Computed values

1. the second transition state in the aqueous cleavage of the Ga-As bond of Ga(OH)2(H2O)-AsH2 (a cluster model of GaAs) by HCl, 3 further explicit waters, etchant at 1 mol/L, its parts already together, direct path with no adduct; at this point: Ga-Cl forms and Ga-As breaks: ωB97M-V/SMD//B3LYP-D4 Ga-As Wiberg bond order (bond to the leaving group) 0.65, IAO charge on the central Ga atom 1.12 e, intrinsic atomic orbital (IAO) charge of the departing arsenic 0.39 e, Wiberg bond order (WBO) of the forming gallium–chlorine bond 0.28
2. the second transition state in the aqueous cleavage of the Ga-As bond of Ga(OH)2(H2O)-AsH2 (a cluster model of GaAs) by water, 6 further explicit waters, in pure water, hydrolysis; at this point: Ga-As breaks: ωB97M-V/SMD//B3LYP-D4 Ga-As Wiberg bond order (bond to the leaving group) 0.17, IAO charge on the central Ga atom 1.30 e, intrinsic atomic orbital (IAO) charge of the departing arsenic 0.17 e
3. first intermediate species in the splitting of the Ga–As linkage of Ga(OH)2(H2O)–AsH2 (a molecular cluster model of GaAs) by H3PO4 attack in water, no further explicit waters, etchant at 1 mol/L, a path on which the metal first binds the new group; at this point: with the bond whole and a new group other than water on the metal: ωB97M-V/SMD//B3LYP-D4 Ga-As Wiberg bond order (bond to the leaving group) 1.02, IAO charge on the central Ga atom 1.07 e, intrinsic atomic orbital (IAO) charge of the departing arsenic -0.07 e
4. second transition state in the aqueous oxidation of the Ga-As bond of GaCl2(H2O)-AsH2 (a cluster model of GaAs) by Br2, 3 further explicit waters, etchant at 1 mol/L, multistep oxidation; at this point: As-O forms, As-Br breaks and H transfer: ωB97M-V/SMD//B3LYP-D4 Ga-As Wiberg bond order (bond to the leaving group) 0.69, IAO charge on the central Ga atom 0.83 e, intrinsic atomic orbital (IAO) charge of the departing arsenic 0.71 e
5. intermediate 2 of the aqueous Ga(OH)2(H2O)-AsH2 + H3PO4 reaction (Ga-As bond breaking, cluster model of GaAs), 3 further explicit waters, etchant at 1 mol/L, a path on which the metal first binds the new group; at this point: with the bond whole and a new group other than water on the metal: ωB97M-V/SMD//B3LYP-D4 Ga-As Wiberg bond order (bond to the leaving group) 0.76, IAO charge on the central Ga atom 1.20 e, intrinsic atomic orbital (IAO) charge of the departing arsenic 0.45 e
6. third transition state in the aqueous cleavage of the Ga-As bond of Ga(OH)2(H2O)-AsH2 (a cluster model of GaAs) by acetic acid, 3 further explicit waters, etchant at 1 mol/L, a path on which the metal first binds the new group; at this point: Ga-As breaks: ωB97M-V/SMD//B3LYP-D4 Ga-As Wiberg bond order (bond to the leaving group) 0.22, IAO charge on the central Ga atom 1.30 e, intrinsic atomic orbital (IAO) charge of the departing arsenic 0.20 e
7. the first transition state in the aqueous cleavage of the Ga-As bond of Ga(OH)2(H2O)-AsH2 (a cluster model of GaAs) by water, no further explicit waters, etchant at 1 mol/L, hydrolysis; at this point: 2 H transfers: ωB97M-V/SMD//B3LYP-D4 Ga-As Wiberg bond order (bond to the leaving group) 0.77, IAO charge on the central Ga atom 1.14 e, intrinsic atomic orbital (IAO) charge of the departing arsenic 0.05 e
8. third transition state in the aqueous oxidation of the Ga-As bond of Ga(OH)2(H2O)-AsH2 (a cluster model of GaAs) by Br2, 3 further explicit waters, etchant at 1 mol/L, multistep oxidation; at this point: Ga-Br forms, Ga-As breaks and As-Br breaks: ωB97M-V/SMD//B3LYP-D4 Ga-As Wiberg bond order (bond to the leaving group) 0.49, IAO charge on the central Ga atom 1.11 e, intrinsic atomic orbital (IAO) charge of the departing arsenic 0.47 e, Wiberg bond order (WBO) of the forming gallium–bromine bond 0.48
9. intermediate in the aqueous cleavage of the Ga-As bond of Ga(OH)2(H2O)-AsH2 (a cluster model of GaAs) by water (helped by NH3), 3 further explicit waters, etchant at 1 mol/L, hydrolysis; at this point: with the bond whole and no new group other than water on the metal: ωB97M-V/SMD//B3LYP-D4 (remark: a structure keeps a stray imaginary mode) Ga-As Wiberg bond order (bond to the leaving group) 0.66, IAO charge on the central Ga atom 1.18 e, intrinsic atomic orbital (IAO) charge of the departing arsenic 0.39 e
10. GaAs model cluster Ga(OH)2(H2O)-AsH2 at the first transition state of its gallium–arsenic bond cleavage by HCl in aqueous medium, 3 further explicit waters, etchant at 1 mol/L, its parts already together, direct path with no adduct; at this point: H transfer: ωB97M-V/SMD//B3LYP-D4 Ga-As Wiberg bond order (bond to the leaving group) 0.84, IAO charge on the central Ga atom 1.14 e, intrinsic atomic orbital (IAO) charge of the departing arsenic 0.00 e
11. the first transition state in the aqueous oxidation of the Ga-As bond of Ga(OH)2(H2O)-AsH2 (a cluster model of GaAs) by H2O2, 2 further explicit waters, etchant at 1 mol/L, multistep oxidation; at this point: As-O forms, O-O breaks and 2 H transfers: ωB97M-V/SMD//B3LYP-D4 (remark: probably too high, as this functional overestimates saddles with a long O-O bond) Ga-As Wiberg bond order (bond to the leaving group) 0.90, IAO charge on the central Ga atom 1.12 e, intrinsic atomic orbital (IAO) charge of the departing arsenic 0.05 e
12. the second transition state in the aqueous oxidation of the Ga-As bond of Ga(OH)2(H2O)-AsH2 (a cluster model of GaAs) by HO2⁻, 3 further explicit waters, etchant at 1 mol/L, multistep oxidation; at this point: Ga-O forms: ωB97M-V/SMD//B3LYP-D4 Ga-As Wiberg bond order (bond to the leaving group) 0.64, IAO charge on the central Ga atom 1.10 e, intrinsic atomic orbital (IAO) charge of the departing arsenic 0.83 e, Wiberg bond order (WBO) of the forming gallium–oxygen bond 0.14
13. first intermediate species in the splitting of the Ga–As linkage of GaCl2(H2O)–AsH2 (a molecular cluster model of GaAs) by HBr attack in water, 3 further explicit waters, etchant at 1 mol/L, its parts already together, a path on which the metal first binds the new group; at this point: with the bond whole and no new group other than water on the metal: ωB97M-V/SMD//B3LYP-D4 Ga-As Wiberg bond order (bond to the leaving group) 0.76, IAO charge on the central Ga atom 0.87 e, intrinsic atomic orbital (IAO) charge of the departing arsenic 0.43 e